Calculated properties

1. AuS [C2/m], -2.25% biaxial strain in the (100) plane, other dimensions held: DFT (LDA) calculated min. direct gap 1.336 eV
2. MgCd2WO6 [R3, #146], +1.5% shear strain between [0001] and [11-20]: DD-r2SCANH+SOC calculated min. direct gap 4.769 eV
3. Al4BAs3Sb2 [Cm, #8]: HSEsol+SOC calculated min. direct gap 1.266 eV, hole effective mass (harmonic mean over directions) 0.236 m_0
4. AlP [P4_2/mnm, #136], -3% biaxial strain in the (100) plane: DFT (LDA) calculated min. direct gap 2.038 eV; vs expt.: unstrained AlP (zincblende, F-43m): smallest direct gap 3.62 eV (298 K)
5. Mg2As2S4BrCl [Cm, #8]: B3LYP+SOC calculated min. direct gap 2.467 eV
6. SrCaAl2Si2O8F2 [C2], -2.25% biaxial strain in the (010) plane: DFT-PBEsol calculated min. direct gap 5.407 eV
7. In2PAs [P3m1, #156], -2.4% biaxial strain in the (0001) plane: DFT-r2SCAN calculated min. direct gap 0.505 eV
8. PtN2 [Pa-3]: QSGW calculated min. direct gap 2.655 eV
9. Ca2AsPS6 [R3, #146], -0.5% biaxial strain in the (0001) plane: rVV10 calculated min. direct gap 2.191 eV
10. PbO2 [Pnnm, #58], at 4.5 GPa: DFT-r2SCAN calculated min. direct gap 0.419 eV
11. RbInMo2O8 [P-3m1, #164]: TASK calculated min. direct gap 5.273 eV
12. MgMoN2 [P63/mmc], +2% uniaxial strain along [0001]: DFT-HSE06 calculated min. direct gap 2.531 eV, E_strain 6.361 meV/atom, uniaxial stress (tension positive) 10.66 GPa
13. InGa7Se6S2 [P3m1, #156], at 2 GPa: DD-r2SCANH calculated min. direct gap 2.075 eV
14. YScInN3 [P3m1, #156], -1.5% biaxial strain in the (10-10) plane: DFT (LDA) calculated min. direct gap 1.848 eV
15. stannite Cu2ZnGeS4 [I-42m, #121]: HISS calculated min. direct gap 2.162 eV; vs expt.: band gap 2.25 eV (stannite, 300 K, direct)
16. Al6P5As [P-4m2, #115]: DFT-HSE06 calculated min. direct gap 2.220 eV